formula  symmetry  case  functional  remark  result
pristine Al(111)  -  ordered monolayer of the carboxylic acid C12H24O2 (R-COOH → RCOO* + ½ H2, R = undecyl), 4.84 × 10¹⁴ molecules/cm², 1 per cell  r2SCAN+rVV10 on rev-vdW-DF2 geometries  not checked against measurements; a thicker slab binds a little more weakly  ΔE_rxn per molecule (vs uncoated surface + gas, negative if favourable) -2.64 eV
the aqueous cleavage of the Si-N bond of SiF3-NHSiH3 (a cluster model of silicon nitride) by HF2⁻  -  1 further explicit water, etchant at 1 mol/L, associative path  LC-ωPBE-D3(BJ)/SMD//B3LYP-D4  this method missed its lab check; the vibrations don't confirm a saddle; with so few waters the separated reactants lie too high, so the etchant seems too reactive  Gibbs free energy of the first transition state (Si-F bond formation) relative to the separated reactants at 25 °C 27.2 kJ mol⁻¹
non-crystalline Ga2O3  -  O atom (of a hydroxyl; neighbours Ga at 2.05 Å (which has 6 O), Ga at 2.12 Å (5 O), Ga at 2.19 Å (5 O); H at 0.979 Å; 0.98 Å from the defect) at interstitial H (charge +1; as a hydroxyl; nearest metals Ga at 2.5 Å, Ga at 2.5 Å, Ga at 2.6 Å, Ga at 2.8 Å and Ga at 2.8 Å), spectral broadening 1 eV, measured ZnO peak used as the energy calibration standard  LAK with a full core hole on r2SCAN geometries  not checked against measurements; a learned potential made the glass  cross-section at the top of the only O K-edge NEXAFS peak 1.81 Mb
bilayer of PtSSe (S-Pt-Se from the bottom) in AbC BaC stacking  -  stacking order: bottom → top, anions: uppercase  optB86b-vdW  not checked against measurements  change in electrostatic potential from the bottom vacuum to the top vacuum 1079.2 mV; interlayer shear mode frequency in the rigid-layer approximation 20.0 cm^-1; layer-breathing phonon frequency with the layers treated as rigid 29.2 cm^-1
NiGe (nickel monogermanide)  Pnma  MnP structure with b < a < c, sheared on the (010) plane in the [100] direction, remaining stresses relaxed to zero  DFT (r2SCAN)  -  initial shear modulus 118 GPa
Al2SbAs  P-4m2  interstitial Ru, an ordered alloy  DD-RSH-CAM  a lower state may be missing; spin-orbit coupling matters here, and is left out; less sure for a partly filled d or f shell; this method missed its lab check  (+/0) donor level above the valence band 0.66 eV; (+/0) donor level below the conduction band 0.76 eV
4H-SiC  P63mc  interstitial N, 4H polytype, charge -1, no free-carrier scattering, 1e20 defects/cm³, averaged over directions  PBEsol (partly with r2SCAN force constants) + T-matrix and Boltzmann transport  the same calculation in r2SCAN missed its lab check on dopants that give free carriers; the defect's scattering is probably a little low; from a small supercell, whose images affect the defect strongly  κL reduction at room temperature 63 %; thermal resistivity increment ΔW (300 K) 3.9 m K/kW
monoclinic hafnium dioxide  -  (Ba_Hf + Ta_Hf) complex, charge 0, spin 1/2, about C1 symmetry, nucleus: O with 2 Hf at 2.00 to 2.06 Å, 1 O at 2.04 Å and 1 Ba at 2.45 Å, 2.04 Å from the atom with the most spin  r2SCAN on HSE06 geometries  this charge is never the stable one; in a test radical the isotropic part was over 25% off the all-electron value  isotropic hyperfine parameter a for ¹⁷O -84.5 MHz; anisotropic ¹⁷O hyperfine coupling constant b (A∥ = a + 2b) -71.0 MHz
reaction cyclo[CCHCHCHCH]* → CHCHCHCHC* on Al/Cu-terminated η2-CuAl(001) (axes b < c < a)  -  -  rev-vdW-DF2  -  C–C separation in the transition state of the bond undergoing scission 2.24 Å; rigid-slab imaginary frequency at the first-order saddle point, given as a positive number 351 cm^-1; total net Bader charge of the adsorbed species in the TS geometry -2.25 e; ΔZPE‡ (forward) -0.09 eV
a-GaZnO (Ga:Zn = 5:1)  -  O vacancy holding one H (charge 0; as H on metal; the missing O was bonded to 3 Ga; nearest metals Ga at 1.5 Å, Ga at 2.9 Å, Ga at 3.1 Å, Ga at 3.2 Å and Ga at 3.3 Å)  hybrid DFT (HSE06)  not checked against measurements; a learned potential made the glass  excess energy over the mean of the next higher and next lower charge states (positive means never the ground state) 1.23 eV
Ru-site Na in amorphous Ru80P20  -  mean value over the sites sampled  PBEsol on r2SCAN geometries  not checked against measurements; a learned potential made the glass  site-substitution energy against elemental bulk Na and Ru 1.84 eV
HfZrO4 (hafnium zirconate)  Pc  S_O, O site, 2 Hf + 2 Zr neighbours at a mean 2.19 Å, net moment 0 μB at charge +4 and 1 μB at charge +3, metastable form at charge +3  r2SCAN + one-dimensional multiphonon theory with HSE06 coupling  it has rearranged away from the named sites; one charge is never the lowest (negative U); the carrier changes its orbital on the way; one vibration describes it poorly; from an extrapolated curve; near or past the s-wave limit, so it only shows fast capture; such values missed their lab check badly, and real capture can be far faster  electron-capture cross section of the +4 charge state at room temperature, direct multiphonon process 5.9e-12 cm²